Computed values

MACE-MPA-0 (machine-learned potential) predicts that hexagonal TaNbC2 (P-6m2) has a bulk modulus B0 of 285 GPa. SevenNet-l3i5 (machine-learned potential) gives rhombohedral WNi (R-3m) (remark: doubtful: the cell is unstable against strain in DFT) a bulk modulus B0 of 272 GPa. PET-OMat-S+D3(BJ) (machine-learned potential) predicts that trigonal In3Ga2AlP6 (P3m1) has a bulk modulus B0 of 72 GPa. PET-OMat-S (machine-learned potential) predicts that rhombohedral GdYAs2 (R-3m) has a bulk modulus B0 of 70 GPa. EAM (force field) gives trigonal Ti2TaMoCo8 (P3m1) a bulk modulus B0 of 170 GPa. rVV10 gives trigonal Sc2Ge2Te5 (P-3m1) a bulk modulus B0 of 36 GPa. PBE+D3 predicts that HgZn2Se3 (Immm) has a bulk modulus B0 of 72 GPa. PET-OMAD-S (machine-learned potential) predicts that MgHgZnTe3 (P3m1) has a bulk modulus B0 of 40 GPa.